Simulation summary

Compound & Space group & Theory & Rms displacement along one axis at 0 K (Ba) [Å] & Rms displacement along one axis at 0 K (Pd) [Å] & Rms displacement along one axis at 0 K (P) [Å] & Rms displacement along one axis at 0 K (O) [Å] \\
\hline
Ba2Pd(PO4)2 & C2/m & DFT (r2SCAN) & 0.037 & 0.035 & 0.042 & 0.060 \\